compound & case & theory & remark & result \\
\hline
gas-phase reaction SnH3(OSiMe3) → SnH2 + SiMe3(OH) & - & ωB97M(2)//PBE0-D3(BJ) & not checked against measurements & enthalpy of activation, ΔH‡, at T = 298 K for one step 209.8 kJ/mol \\
CrO₂Cl₂ + CO → CrOCl₂ + CO₂ (O transfer, gas phase) & - & PBE0-D3(BJ)//ωB97X-D3(BJ) & the same calculation in ωB97M-V missed its lab check on activation energies; spin-contaminated & enthalpy of the singlet transition state relative to the separated reactants at 298 K 62.7 kJ/mol \\
gas-phase reaction Mg(Me-amd)2 + H2O → Mg(OH)(Me-amd) + HMe-amd & Me-amd: N,N'-dimethylacetamidinato & ωB97M-V//PBE0-D3(BJ) & not checked against measurements; the saddle lies below the separated products; the reactants first form a complex; the barrier from the reactants' complex may be much higher & ΔH^‡ at 298 K for one step, referenced to isolated reactants -43.5 kJ/mol; single-step Gibbs energy of the transition state relative to separated reactants at 298 K and 1 bar 4 kJ/mol; single-step Gibbs energy of the transition state relative to separated reactants at 500 K and 1 bar 37 kJ/mol; single-step Gibbs energy of the transition state relative to separated reactants at 700 K and 1 bar 70 kJ/mol \\
gas-phase reaction SiHMe(OEt)2 + HF → SiHMeF(OEt) + EtOH & - & PBE0-D3(BJ) & not checked against measurements; the barrier from the reactants' complex may be much higher & ΔH^‡ at 298 K for one step, referenced to isolated reactants 42.8 kJ/mol; ΔS^‡ of the elementary step at 298 K and 1 bar, vs. separated reactants -155 J/(mol K) \\
gas-phase reaction AlMe2Cl + H2O → AlMe2(OH) + HCl & - & ωB97M-V & not checked against measurements; the saddle lies below the separated products; the reactants first form a complex; the barrier from the reactants' complex may be much higher & ΔH^‡ at 298 K for one step, referenced to isolated reactants -1.2 kJ/mol; single-step Gibbs energy of the transition state relative to separated reactants at 298 K and 1 bar 43 kJ/mol; single-step Gibbs energy of the transition state relative to separated reactants at 500 K and 1 bar 73 kJ/mol; single-step Gibbs energy of the transition state relative to separated reactants at 700 K and 1 bar 103 kJ/mol; ΔS^‡ of the elementary step at 298 K and 1 bar, vs. separated reactants -148 J/(mol K) \\
gas-phase reaction MoCpH(CO)3 + NH3 → MoCp(NH2)(CO)3 + H2 & - & ωB97M(2)//PBE0-D3(BJ) & not checked against measurements; the barrier from the reactants' complex may be much higher & ΔH^‡ at 298 K for one step, referenced to isolated reactants 280.0 kJ/mol \\
gas-phase abstraction from SiH₂Cl₂ by CH₃ to form SiH₂Cl and CH₃Cl & - & PBE0-D3(BJ)//ωB97X-D3(BJ) & the same calculation in ωB97M-V missed its lab check on activation energies & 298 K activation enthalpy for the doublet channel measured from the separated-reactant asymptote 118.2 kJ/mol \\
gas-phase reaction SbH2(SMe) → SbH + MeSH & - & ωB97M-V//PBE0-D3(BJ) & not checked against measurements; the products need a change of spin & enthalpy of activation, ΔH‡, at T = 298 K for one step 158.7 kJ/mol; ΔG^‡ for one step at 298 K, 1 bar 157 kJ/mol; ΔG^‡ for one step at 500 K, 1 bar 156 kJ/mol; ΔG^‡ for one step at 700 K, 1 bar 156 kJ/mol \\
Rh(CH₂CHCH₂)₃ + Si₂H₆ → RhH(CH₂CHCH₂)₂ + CH₂CHCH₂SiH₂SiH₃ (gas-phase ligand exchange) & - & r²SCAN-D4//ωB97X-D3(BJ) & not checked against measurements; part of the path wasn't followed, so the barrier may be higher & enthalpy of the singlet transition state relative to the separated reactants at 298 K 99.4 kJ/mol \\
gas-phase reaction Be(NMe2)2 → BeH(NMe2) + MeN=CH2 & - & ωB97M-V//PBE0-D3(BJ) & not checked against measurements; the saddle lies below the separated products & enthalpy of activation, ΔH‡, at T = 298 K for one step 168.1 kJ/mol; ΔG^‡ for one step at 298 K, 1 bar 166 kJ/mol; ΔG^‡ for one step at 500 K, 1 bar 164 kJ/mol; ΔG^‡ for one step at 700 K, 1 bar 162 kJ/mol \\
gas-phase reaction Be(OtBu)2 → Be(OH)(OtBu) + Me2C=CH2 & - & r²SCAN-D4//PBE0-D3(BJ) & not checked against measurements & enthalpy of activation, ΔH‡, at T = 298 K for one step 234.2 kJ/mol \\
the gas-phase abstraction AlCl3 + SiCl3 → AlCl2 + SiCl4 & - & CCSD(T)//ωB97X-D3(BJ) & the same calculation in ωB97M-V missed its lab check on activation energies & 298 K activation enthalpy for the doublet channel measured from the separated-reactant asymptote 44.0 kJ/mol \\
gas-phase reaction InMe2(OiPr) + H2O → InMe2(OH) + iPrOH & - & ωB97M(2)//PBE0-D3(BJ) & not checked against measurements; the saddle lies below the separated products; the reactants first form a complex; the barrier from the reactants' complex may be much higher & ΔH^‡ at 298 K for one step, referenced to isolated reactants -55.6 kJ/mol \\
gas-phase reaction TiCl3(OEt) → TiCl3(OH) + C2H4 & - & PBE0-D3(BJ) & not checked against measurements & enthalpy of activation, ΔH‡, at T = 298 K for one step 234.0 kJ/mol; STS − S_reactants at 298 K and 1 bar, single step 5 J/(mol K) \\
the gas-phase reaction TaCl4(NHEt) → TaHCl4 + HN=CHMe & - & ωB97M-V//PBE0-D3(BJ) & not checked against measurements; the saddle lies below the separated products & enthalpy of activation, ΔH‡, at T = 298 K for one step 152.5 kJ/mol; ΔG^‡ for one step at 298 K, 1 bar 155 kJ/mol; ΔG^‡ for one step at 500 K, 1 bar 156 kJ/mol; ΔG^‡ for one step at 700 K, 1 bar 157 kJ/mol \\
gas-phase reaction GeH3F → GeH2 + HF & - & PBE0-D3(BJ) & not checked against measurements & enthalpy of activation, ΔH‡, at T = 298 K for one step 244.7 kJ/mol; STS − S_reactants at 298 K and 1 bar, single step 14 J/(mol K) \\
gas-phase reaction Ge(OtBu)4 → Ge(OH)(OtBu)3 + Me2C=CH2 & - & ωB97M-V//PBE0-D3(BJ) & not checked against measurements & enthalpy of activation, ΔH‡, at T = 298 K for one step 229.6 kJ/mol; ΔG^‡ for one step at 298 K, 1 bar 223 kJ/mol; ΔG^‡ for one step at 500 K, 1 bar 218 kJ/mol; ΔG^‡ for one step at 700 K, 1 bar 214 kJ/mol \\
gas-phase reaction Ti(MeCp)(OiPr)3 → Ti(MeCp)(OH)(OiPr)2 + propene & - & r²SCAN-D4//PBE0-D3(BJ) & not checked against measurements & enthalpy of activation, ΔH‡, at T = 298 K for one step 227.7 kJ/mol \\
bimolecular oxidative-addition reaction between PtCl₂(CO)₂(g) and CH₃OH(g) producing PtH(CH₃O)Cl₂(CO)₂(g) & - & r²SCAN-D4//ωB97X-D3(BJ) & the same calculation in ωB97M-V missed its lab check on activation energies & enthalpy of the singlet transition state relative to the separated reactants at 298 K 233.9 kJ/mol \\
gas-phase reaction Ge(OiPr)4 + H2O → Ge(OH)(OiPr)3 + iPrOH & - & PBE0-D3(BJ) & not checked against measurements; the barrier from the reactants' complex may be much higher & ΔH^‡ at 298 K for one step, referenced to isolated reactants 49.4 kJ/mol; ΔS^‡ of the elementary step at 298 K and 1 bar, vs. separated reactants -167 J/(mol K) \\
gas-phase reaction SiI3N(CH3)2 → CH3NCH2 + SiHI3 & - & ωB97M-V//PBE0-D3(BJ) & this method missed its lab check on main-group barriers & ΔH‡ at 298 K for one step 298.3 kJ/mol \\
abstraction reaction WO₂Cl₂ + H → WO₂Cl + HCl in the gas phase & - & ωB97M-V//ωB97X-D3(BJ) & this method missed its lab check on activation energies; strong spin-orbit coupling is left out & 298 K activation enthalpy for the doublet channel measured from the separated-reactant asymptote 11.0 kJ/mol \\
gas-phase reaction Al(N(CH3)2)Br2 → AlHBr2 + CH3NCH2 & - & r²SCAN+rVV10//PBE0-D3(BJ) & the same calculation in ωB97M-V missed its lab check on main-group barriers; the saddle lies below the separated products & ΔH‡ at 298 K for one step 147.5 kJ/mol \\
GeCl₄ + SiH(CH₃)₃ → GeHCl₃ + SiCl(CH₃)₃ (gas-phase ligand exchange) & - & ωB97M-V//ωB97X-D3(BJ) & not checked against measurements & enthalpy of the singlet transition state relative to the separated reactants at 298 K 141.6 kJ/mol \\